First-principles data

MoSi2 deposition via MoI4(g) + 9 SiH2Cl2(g) → MoSi2(s) + SiI4(g) + 6 SiHCl3(g) + 6 H2(g) by ωB97M(2) with measured sublimation enthalpies and rev-vdW-DF2's formation energy of the solid (remark: the same calculation in ωB97M-V missed its lab check) => ΔH_298K for the reaction -4.25 eV